DFT results

monoclinic ZrO2 (P21/c), Sc on Zr's site next to Ti on Zr's site, charge 0, spin 1/2, about C1 symmetry, nucleus: Sc with 7 O at 2.12 to 2.34 Å, part of the defect, 2.19 Å from the atom with the most spin by HSE06 (remark: transition-metal guests' couplings missed their lab check; a lower, rearranged state exists) → ⁴⁵Sc isotropic hfc constant -12.3 MHz, axial anisotropic part b of the scandium-45 hyperfine tensor (A∥ = a + 2b) 0.64 MHz
m-hafnium oxide, Sc–W complex (ScHf–WHf), charge -1, spin 1, about C1 symmetry, nucleus: Sc with 7 O at 2.07 to 2.35 Å, part of the defect, 3.25 Å from the atom with the most spin by PBEsol on HSE06 geometries (remark: transition-metal guests' couplings missed their lab check) → ⁴⁵Sc isotropic hfc constant 3.91 MHz, axial anisotropic part b of the scandium-45 hyperfine tensor (A∥ = a + 2b) 0.55 MHz
periclase (magnesium oxide), Li–Sc complex (LiMg–ScMg), charge +1, spin 1/2, about Cs symmetry, nucleus: Sc with 6 O at 2.06 to 2.13 Å, part of the defect, 3.6 Å from the atom with the most spin by HSE06 (remark: transition-metal guests' couplings missed their lab check; HSE06, which gave the structure, may spread the hole too far) → ⁴⁵Sc isotropic hfc constant -0.71 MHz, axial anisotropic part b of the scandium-45 hyperfine tensor (A∥ = a + 2b) 0.30 MHz
wurtzite aluminum nitride, Sc–Y complex (ScAl–YAl), charge -1, spin 1/2, about C1 symmetry, nucleus: Sc with 4 N at 2.04 to 2.11 Å, part of the defect and with the most spin by r²SCAN on HSE06 geometries (remark: transition-metal guests' couplings missed their lab check; the orbital term is left out, and may be large) → ⁴⁵Sc isotropic hfc constant 84.4 MHz, axial anisotropic part b of the scandium-45 hyperfine tensor (A∥ = a + 2b) 33.4 MHz